Computed values

Crystal	Symmetry	Case	Functional	Remark	Maximum zone-center phonon frequency (no LO-TO splitting) [cm^-1]
Au1 Mo1 Pt2	P4/mmm, tetragonal	lattice parameters set to MoPt2Cu values	HSE	without LO-TO splitting	276
Ca1 Co2 P2	I4/mmm, tetragonal	-	BEEF-vdW	without LO-TO splitting	354
ordered CoPt4Zn0.5Cd0.5	I4/mmm, tetragonal	external pressure of 10 GPa	r²SCAN	without LO-TO splitting	264
Ag2 I4 Se1	I4/m, tetragonal	-	optB88-vdW	without LO-TO splitting	136
W3TiC2Si2	P3m1	-	PET-OMat-S (machine-learned potential)	without LO-TO splitting	631
Ag4 Bi2 Ca1	R-3m, rhombohedral	-	GGA-PBEsol	without LO-TO splitting	160
ordered Ca2AuAs0.5P0.5	P2/m, monoclinic	-	GGA-PBEsol	without LO-TO splitting	257
Cd2SiO4 (cadmium orthosilicate)	I-42d, tetragonal	lattice parameters set to Zn2SiO4 values	GGA-PBEsol	without LO-TO splitting	1000
Ba1 Cu2 Ge1 S3 Se1	P1, triclinic	biaxial ε∥ = -2%, (100) plane	r²SCAN	without LO-TO splitting	389
ordered Sn0.375Ge0.625	P-4m2, tetragonal	biaxial ε∥ = +1.5%, (110) plane	PET-MAD-S 1.6 (machine-learned potential)	without LO-TO splitting	249
ordered Ga0.8Al0.2As0.6Sb0.4	R3m, rhombohedral	biaxial ε∥ = -1.2%, (10-10) plane	r²SCAN	without LO-TO splitting	371
Nb1 Sc2 Zn1	P4/mmm, tetragonal	-	GGA-PBEsol	without LO-TO splitting	230